Task: estimate the MACE-MPA-0+D3(BJ) (machine-learned potential) result for In substituting for Hf (In_{Hf}) in Y₂HfO₅ [C2/c] (1 in every 4 substituted).
Answer: substitution energy 6.72 eV

Task: estimate the SevenNet-0 (machine-learned potential) result for Hf substituting for W in WAl5 [C2/c] (1 in 6).
Answer: substitution energy -0.27 eV

Q: What does HSE06 give for Co substituting for Pt (Co_{Pt}) in La₂ScPt₂ [P4/mbm] (1 in every 12 substituted)?
A: The substitution energy is 3.23 eV.

Task: estimate the r2SCAN result for Au substituting for Cu (Au_{Cu}) in Cu₂SnTe₃ [Cm] (1 in every 10 substituted).
Answer: substitution energy 0.28 eV

Q: What does r²SCAN+SOC give for Pb substituting for In (Pb_{In}) (site 2 of 2) in Y₃Sc₂In₂N₇ [Imm2] (1 in every 4 substituted) (remark: doubtful: it includes the strain energy of another functional's geometry)?
A: The substitution energy is 2.89 eV.

Q: What does HSE06 give for Au substituting for Ta in TaS2 [R-3m] (1 in 8) (remark: doubtful: it includes the strain energy of another functional's geometry)?
A: The substitution energy is 4.85 eV.

Task: estimate the MACE-MPA-0+D3(BJ) (machine-learned potential) result for Pd substituting for Zn in Ba2ZnO3 [C2/c] (1 in 4).
Answer: substitution energy 2.85 eV

Q: What does HSE06 give for Li substituting for Zn (site 1 of 3) in Ca2Zn4InGa3 [C222] (1 in 12)?
A: The substitution energy is 0.22 eV.

Q: What does vdW-DF-cx give for N substituting for O (N_{O}) (4-fold site) in FeCu₃O₆ [Cmmm] (1 in every 18 substituted) (remark: not the ground state; doubtful: it includes the strain energy of another functional's geometry)?
A: The substitution energy is 2.63 eV.

Task: estimate the HSE06 result for La substituting for Sr (La_{Sr}) in Ba₂SrIn [P4/mmm] (1 in every 8 substituted).
Answer: substitution energy 1.14 eV

Q: What does MACE-MPA-0 (machine-learned potential) give for Hf substituting for In (Hf_{In}) in CuAu-ordered copper indium disulfide (1 in every 8 substituted)?
A: The substitution energy is -1.71 eV.

Q: What does LDA give for Ti substituting for Si (Ti_{Si}) (4-fold site) in Pt₂Si₃ [P6₃/mmc] (1 in every 18 substituted) (remark: doubtful: it includes the strain energy of another functional's geometry)?
A: The substitution energy is -0.44 eV.

Task: estimate the PBEsol result for Bi substituting for Sn (Bi_{Sn}) in TiRuIrSn [I-4m2] (1 in every 8 substituted).
Answer: substitution energy 1.68 eV

Task: estimate the PET-OMAD-S (machine-learned potential) result for V substituting for W in Zr3WN6 [Cmc21] (1 in 4).
Answer: substitution energy -0.61 eV

Q: What does r²SCAN+SOC give for I substituting for Te (site 1 of 2) in SrCa5Te6 [C2/m] (1 in 18) (remark: doubtful: it includes the strain energy of another functional's geometry)?
A: The substitution energy is 0.84 eV.

Task: estimate the SevenNet-l3i5 (machine-learned potential) result for Sn substituting for In (site 4 of 4) in In7As5Sb2 [I-4m2] (1 in 14).
Answer: substitution energy 0.63 eV

Q: What does r2SCAN give for Ni substituting for Co in CoSn2 [I4/mcm] (1 in 8)?
A: The substitution energy is -0.42 eV.

Q: What does PBEsol give for Sb substituting for Ge (Sb_{Ge}) in Hf₄GeC₂Bi [P-6m2] (1 in every 4 substituted)?
A: The substitution energy is 0.21 eV.

Q: What does SevenNet-0 (machine-learned potential) give for F substituting for N (F_{N}) (next to 2 Ta, 3 Ti and 1 Zr) in ZrTi₂TaN₄ [P2/m] (1 in every 16 substituted)?
A: The substitution energy is -0.24 eV.

Task: estimate the r2SCAN result for Ti substituting for Al (Ti_{Al}) (site 3 of 3) in MoAl₅ [P6₃22] (1 in every 30 substituted).
Answer: substitution energy -0.05 eV

Q: What does MACE-MPA-0 (machine-learned potential) give for Sb substituting for S (Sb_{S}) (site 3 of 4) in Cd₆ZnS₄Se₃ [R3m] (1 in every 12 substituted)?
A: The substitution energy is 1.79 eV.

Q: What does r²SCAN+D3(BJ)+SOC give for S substituting for Se (S_{Se}) (site 5 of 7) in W₃MoSe₇Te [Pm] (1 in every 28 substituted) (remark: doubtful: it includes the strain energy of another functional's geometry)?
A: The substitution energy is -0.52 eV.

Task: estimate the MACE-MPA-0 (machine-learned potential) result for Cu substituting for Ag (10-fold site) in Ba5Ag3 [Fmmm] (1 in 12).
Answer: substitution energy 0.77 eV

Q: What does PBEsol give for Ge substituting for Ga (Ge_{Ga}) (next to 1 Ga, 1 S and 2 Te) in a sheet of Ga₂TeS (1 in every 16 substituted) (remark: doubtful)?
A: The substitution energy is 1.25 eV.